Task: estimate the ωB97X-D3(BJ) result for gaseous AsCl2Br⁺ (doublet, cation of: bromodichloroarsine).
Answer: central atom–ligand distance d(As–Cl) 2.075 Å, As–Br interatomic distance 2.228 Å, Br–As–Cl angle 110 ° and Cl–As–Cl angle 108 °

Task: estimate the PBE0-D3(BJ) result for gaseous AsCl2(OtBu).
Answer: As-L bond length (L bound through Cl) 2.205 Å, As-L bond length (L bound through O) 1.729 Å, intrinsic atomic orbital charge on the central As 0.98 e and Bader charge of the central As atom 1.56 e

Task: estimate the PBE0-D3(BJ) result for gaseous AsCl2(OH).
Answer: As-L bond length (L bound through Cl) 2.186 Å, As-L bond length (L bound through O) 1.752 Å, intrinsic atomic orbital charge on the central As 1.00 e and Bader charge of the central As atom 1.56 e